DFT results

formula, case, method, remark, shortest O–Hf bond length [angstrom], d_max(O–Hf) [angstrom], oxygen–zirconium bond distance to the adsorbate [angstrom]
surface-hydroxylated m-HfO2(-111) (2.3 OH_t and 2.3 OH_br per nm²), "surface O atom (bonded to 2 Hf, and to Zr of the adsorbate; 0.7 Å below the adsorbate-free surface's top heavy atom) beside the adsorbed product of the step O-H* + O-Zr(NMe2)3* → (O)2Zr(NMe2)2* + HNMe2 (earlier: Zr(NMe2)4 binds at O-H and loses NMe2 as HNMe2), surface coverage 0.76 nm⁻²", r2SCAN+rVV10, the product may have lower forms, 2.03, 2.15, 2.07